DFT results

Q: What does PBE+D3(BJ) give for VPt₃Se₈ [P3̄m1] (-2% uniaxial strain along [1-100])?
A: The mean density of states in a window of roughly ±0.4 eV centred on EF is 0.383 states/eV per atom, the electron spin polarization in an energy window around EF is 42.28 %, the maximum local spin moment is 1.560 Bohr magnetons, the E_strain is 2.709 meV per atom and the applied uniaxial stress (σ > 0 for tension) is -2.038 GPa.